Simulation summary

## Y4Rh3Au in P4/mmm, No. 123, v_{Y}^0 (14-fold site), 32-atom cell
mTASK results
electronic DOS in a window of about ±0.4 eV centered on the Fermi energy: 0.495 states/eV per atom

## V7Zn in R-3m, No. 166, Al_{Zn}, 1 in 4
HSE03 results
electronic DOS in a window of about ±0.4 eV centered on the Fermi energy: 0.865 states/eV per atom

## Nb2W2CN3 in P3m1, No. 156, Ti_{Nb} (site 1 of 4), 25% Ti
GGA-PBEsol results
electronic DOS in a window of about ±0.4 eV centered on the Fermi energy: 0.244 states/eV per atom

## Fe2AlSi in Pm-3m, No. 221
r2SCAN+rVV10 results
electronic DOS in a window of about ±0.4 eV centered on the Fermi energy: 0.802 states/eV per atom

## Sc4SbBi3 in P2/c, No. 13, Pb_{Sc} (next to 5 Bi and 1 Sb), 4.17% Pb
LDA results
electronic DOS in a window of about ±0.4 eV centered on the Fermi energy: 0.230 states/eV per atom

## Cs2NaVCl6 in Fm-3m, Te substituting for Cl, 8.33% Te
r²SCAN results
electronic DOS in a window of about ±0.4 eV centered on the Fermi energy: 0.103 states/eV per atom
spin polarisation of the electronic states near the Fermi level: 99.38 %
total magnetic moment per cell: 3 Bohr magnetons
highest spin magnetic moment among all atomic sites: 1.823 Bohr magnetons

## Ti2NbMo5 in I4/mmm, No. 139, Zr_{Nb}, 1 in 4
r²SCAN results
electronic DOS in a window of about ±0.4 eV centered on the Fermi energy: 1.024 states/eV per atom

## CaPd6Cu6 in C2/m, No. 12, v_{Pd}^0 (site 1 of 3), 26-atom cell
HSE03 results
electronic DOS in a window of about ±0.4 eV centered on the Fermi energy: 0.231 states/eV per atom

## HfPd14Al in P4/mmm, No. 123, v_{Pd}^0 (site 3 of 5), 32-atom cell
HSE results
electronic DOS in a window of about ±0.4 eV centered on the Fermi energy: 0.622 states/eV per atom

## ZrNiCuAl in P-3m1, No. 164
WC results
electronic DOS in a window of about ±0.4 eV centered on the Fermi energy: 0.543 states/eV per atom

## TiRu3O8 in P2/m, No. 10, v_{O}^0 (site 2 of 4), 48-atom cell
r²SCAN results
electronic DOS in a window of about ±0.4 eV centered on the Fermi energy: 0.541 states/eV per atom

## Rh2CuSi in Fm-3m, No. 225, Ni_{Cu}, 1 in 8
r²SCAN results
electronic DOS in a window of about ±0.4 eV centered on the Fermi energy: 0.447 states/eV per atom
spin polarisation of the electronic states near the Fermi level: -18.48 %
total magnetic moment per cell: 1.908 Bohr magnetons
highest spin magnetic moment among all atomic sites: 0.952 Bohr magnetons

## Rh9Co2Zn in P4/mmm, No. 123, O_{i}^0, 48-atom cell
r²SCAN results
electronic DOS in a window of about ±0.4 eV centered on the Fermi energy: 0.993 states/eV per atom
spin polarisation of the electronic states near the Fermi level: -24.33 %
highest spin magnetic moment among all atomic sites: 2.275 Bohr magnetons

## NiCo2Ge2 in Pmma, Au substituting for Co (10-fold site), 1 in 12
GGA-PBEsol results
electronic DOS in a window of about ±0.4 eV centered on the Fermi energy: 0.697 states/eV per atom
spin polarisation of the electronic states near the Fermi level: -2.16 %
highest spin magnetic moment among all atomic sites: 0.100 Bohr magnetons

## Ta5Mo3 in C2/m, No. 12
GGA-PBEsol results
electronic DOS in a window of about ±0.4 eV centered on the Fermi energy: 0.791 states/eV per atom

## Pt3Sn4 in R-3m, neutral Pt vacancy (next to 1 Pt and 7 Sn), 28-atom cell
MS1 results
electronic DOS in a window of about ±0.4 eV centered on the Fermi energy: 0.358 states/eV per atom